Compound	Symmetry	Case	Method	Remark	Result
Si2N2O	Cmc21	Al on Si's site next to B on Si's site, charge +1, spin 3/2, about C1 symmetry, nucleus: Al with 1 O at 1.67 Å and 3 N at 1.79 to 1.90 Å, part of the defect, 1.89 Å from the atom with the most spin	HSE06	the isotropic part lacks core polarization	isotropic hyperfine parameter a for ²⁷Al -17.1 MHz; ²⁷Al anisotropic hyperfine constant b (A∥ = a + 2b) 0.29 MHz
ruthenium(IV) oxide	#136	interstitial N, kick-out configuration with N on the O site, in equilibrium with 1 bar N₂, provided no compound precipitates	PBEsol on rescaled r2SCAN geometries	not checked against measurements; run without spin, though r2SCAN would give the crystal moments	log10 of the nitrogen solubility (atoms per host atom) at 100 °C -52.8; log10 of the nitrogen solubility (atoms per host atom) at 400 °C -31.1; log10 of the nitrogen solubility (atoms per host atom) at 800 °C -20.9
SiCl₂CH₃* dissociation to SiClCH₃* + Cl* over Si-terminated HfSi(210) (lattice constants b < c < a)	-	-	optB88-vdW//rev-vdW-DF2	the same calculation in rev-vdW-DF2 missed its lab check	ETS − EIS, with the adsorbed reactant as initial state 0.08 eV
ordered Hf₀.₅Zr₀.₅O₂	#7	Mn dopant on a Hf site, polar o-phase, alternating Hf and Zr (001) layers, charge state -1, total spin S = 2, near-C1 point symmetry	DD-PBE0 on HSE06 geometries	-	total spin-up minus spin-down population of the Hf atoms 0.01 electrons; total spin-up minus spin-down population of the Mn atoms 3.84 electrons; total spin-up minus spin-down population of the O atoms 0.13 electrons; total spin-up minus spin-down population of the Zr atoms 0.02 electrons
gaseous CuBr2	-	name: copper dibromide	binary-encounter-Bethe (BEB) theory on G0W0 levels//ωB97X-D3(BJ)	not checked against measurements	maximum total electron-impact ionization cross section 11.1 Å²; position of the maximum in the electron ionisation cross-section 72 eV
Ir(cod)Cp adsorbed on Ir(211) precovered with 7.7 CO per nm²	-	1.82 nm² cell, cod: 1,5-cyclooctadiene	rev-vdW-DF2	this method missed its lab check on clean surfaces	formation energy (against Ir(cod)Cp(g)) -1.68 eV
wurtzite ZnO	P63mc	Ag on Zn's site next to Si on Zn's site, in its lowest form at each charge	r²SCAN	not checked against measurements	lowest of the three principal elastic dipole components, charge +1, Fermi level pinned to the VBM (positive = lattice dilation) 4.3 eV; middle of the three eigenvalues of the elastic dipole P, charge state q = +1, Fermi level pinned at the VBM, P > 0 for expansion 4.7 eV; elastic dipole tensor, max. principal value (q = +1, EF at VBM, > 0 for expansion) 7.3 eV
H₂O₂/Si(110):H, with each top-layer Si bonded to a single H	-	molecularly adsorbed at 0.80 per nm²	HSE06-D3//r2SCAN+rVV10	not checked against measurements; at best metastable, as a reacted form is lower in r2SCAN+rVV10	E_ads (negative for stable adsorption) -0.19 eV
a shorted capacitor of wurtzite Al0.67Sc0.33N (0001) on Pt(111) and under Zr-ended ZrN(111)	-	8 cation planes thick, ordered alloy with zigzag chains of the rarer cation, fcc Pt and rock-salt ZrN strained to fit the film, abrupt single-domain model, polarized toward the top interface, planes counted from the interface that the polarization points away from	r2SCAN+rVV10	not checked against measurements	out-of-plane polar off-centering of cations relative to anions in cation plane 7 0.45 Å; out-of-plane polar off-centering of cations relative to anions in cation plane 8 0.42 Å
monoclinic hafnia	#14	complex of an Al dopant on a Hf site and an O vacancy, O site in a shell of 4 Hf, mean radius 2.20 Å, charge states -1 and -2 with net moments of 0 μB and 1 μB respectively	HISS	the pair isn't bound at some charges; the host also self-traps holes; such values missed their lab check	vertical transition energy for radiative hole capture, initial charge state -2 5.42 eV
C_Si near the interface of SiO₂ on polar 4H-SiC faces, structure model 3	-	Si-face 4H-SiC (0001) with SiO₂, interface 1, site 0.8 Å inside the 4H-SiC bonded to 3 C atoms and 1 O atoms	HSE06	one site in one model; this method missed its lab check	(-1/-2) charge transition level above the VBM of amorphous SiO₂ 5.53 eV; trap level (-1/-2) below EC of a-SiO₂ 1.95 eV
Mo/o-ZrO₂/Mo stack in short circuit ((001)-oriented Pca2_1 film, (110)-oriented metal)	-	8 cation planes thick, bcc Mo strained to fit the film, abrupt single-domain model, polarization counted from cubic fluorite, with 1/2 H added for each outermost cation at its top interface, polarized away from the top interface	r2SCAN+rVV10	not checked against measurements	out-of-plane zero-field polarization of the structure at the film center, relative to cubic fluorite 51.9 μC/cm2; mid-film electric displacement 51.4 μC/cm2; out-of-plane strain at the film center relative to bulk with the same in-plane lattice parameters 0.0 %; avg. out-of-plane polar cation–anion offset (bulk) 0.29 Å